{"formula": "rhombohedral NbVCO", "sg": "R3m, rhombohedral", "case": "(11-20) facet, 4.6 Å thick film", "xc": "r²SCAN", "density of states within about 0.2 eV of the Fermi level [states/eV per atom]": 0.470}
{"formula": "tetragonal IrCuAl4", "sg": "I422, tetragonal", "case": "(100) facet, 9.0 Å thick film", "xc": "PBE", "density of states within about 0.2 eV of the Fermi level [states/eV per atom]": 0.400}
{"formula": "tetragonal LiGe", "sg": "I41/amd, tetragonal", "case": "(001) facet, 17.1 Å thick film", "xc": "PBE", "density of states within about 0.2 eV of the Fermi level [states/eV per atom]": 0.203}
{"formula": "orthorhombic Pt2GeSi", "sg": "Pmn21, orthorhombic", "case": "(100) facet, 5.5 Å thick film", "xc": "PBE", "density of states within about 0.2 eV of the Fermi level [states/eV per atom]": 0.439}
{"formula": "trigonal ZrTi2N3", "sg": "P-3m1, trigonal", "case": "(10-10) facet, 10.7 Å thick film", "xc": "PBE", "density of states within about 0.2 eV of the Fermi level [states/eV per atom]": 0.480}
{"formula": "FeB-type HfSi", "xc": "SCAN", "density of states within about 0.2 eV of the Fermi level [states/eV per atom]": 0.213}
{"formula": "AlAs", "case": "(001) film, about 8 Å thick", "xc": "LDA", "density of states within about 0.2 eV of the Fermi level [states/eV per atom]": 0.572}
{"formula": "cubic PdCd3", "sg": "Pm-3m, cubic", "xc": "PBEsol", "remark": "doubtful", "density of states within about 0.2 eV of the Fermi level [states/eV per atom]": 0.308}